First-principles data

With PBEsol, we obtain for the band of the Si-O stretch of OH bonded to Hf and Si (one mode per cell) at the reacting site before the step O-HfI3* + H2O → O-HfI2(OH)* + HI (earlier: HfI4 binds at O-H and loses I as HI) on α-cristobalite SiO2(101) with 4.9 single silanols per nm² (1.6 nm² cell) an average interatomic distance in the bonds that stretch of 1.689 Å.